Calculated properties

- Ta2Sn2Pb4O13 (Imm2, no. 44): r²SCAN density 9.05 g/cm³, energy above competing phases -15 meV/atom, cohesive energy 5.48 eV/atom
- Ga2MgTe2 (I4_1/amd, no. 141): r2SCAN+rVV10 formation energy -0.5 eV per atom
- BiMg3Sb5 (I2_12_12_1, no. 24), temperature: 900, bands: hse06, carriers: electrons, doping: 19: strained cells' levels (r2SCAN, without spin-orbit coupling) electrons' deformation potential 2.4 eV
- SnSiF6 (R-3m, no. 166): r2SCAN+rVV10 density 4.65 g/cm³, energy above competing phases 21 meV/atom, cohesive energy 4.74 eV/atom
- Li2Ag4Te3 (P-3m1): r2SCAN+rVV10 volume 24 Å³ per atom
- Al3Ga3Os6Ru3GeSi8 (P-1, no. 2): r²SCAN formation energy -0.5 eV per atom
- Sc(OCN)(OH)2 (Ima2): HSE06 calculated band gap 5.2 eV
- Be3PoTe2 (Cmc2_1, no. 36): r2SCAN+rVV10 calculated band gap 2.3 eV
- CuLi2Sb (F-43m, no. 216), temperature: 300: HSE06 lattice thermal conductivity along c at 300 K by the Boltzmann equation in HSE06 3.52 W/(m K)
- ZnSi2Te (R3m, no. 160), temperature: 300, mass of: Si, mass: 9.0: Boltzmann equation in r2SCAN+rVV10, with Si's mass set to 9 share of the lattice thermal conductivity that is tunnelling between modes at 300 K by the Boltzmann equation in r2SCAN, with one element's mass changed 0.18 %, share of the heat-carrying phonons' scattering that is by four-phonon collisions at 300 K by the Boltzmann equation in r2SCAN, with one element's mass changed 15.0 %, free path beyond which half of the heat is carried at 300 K by the Boltzmann equation in r2SCAN, with one element's mass changed 54.7 nm, lattice thermal conductivity along a at 300 K by the Boltzmann equation in r2SCAN, with one element's mass changed 38.98 W/(m K), lattice thermal conductivity along b at 300 K by the Boltzmann equation in r2SCAN, with one element's mass changed 38.98 W/(m K), lattice thermal conductivity along c at 300 K by the Boltzmann equation in r2SCAN, with one element's mass changed 18.66 W/(m K)
- Sn4LaCa3 (Pmm2, no. 25): MS2 magnetic moment 0.0 μB per atom
- GeSiB6 (Imma, no. 74): HSE06 volume 10 Å³ per atom
- AlC2P (Pmc2_1, no. 26): r²SCAN formation energy -0.1 eV per atom
- HgAlSbTe (Pmm2): HSE06 with spin-orbit coupling share of the conduction edge's spins on one axis in HSE06 89 %, spin splitting at the conduction edge in HSE06 8 meV, band gap with spin-orbit coupling in HSE06 0.38 eV, share of the valence edge's spins on one axis in HSE06 91 %, spin splitting at the valence edge in HSE06 12 meV, linear coefficient of the valence edge's spin splitting in HSE06 1.25 eV Å
- ICl3 (P2_12_12_1, no. 19): HSE06+D3 calculated least direct gap 3.32 eV, density 3.21 g/cm³; vs measured: ICl3 (P-1): density 3177 kg/m³ (288 K)
- Ir2Rh3Sr2B4 (F222, no. 22): r²SCAN shear modulus 96 GPa, Young's modulus 244 GPa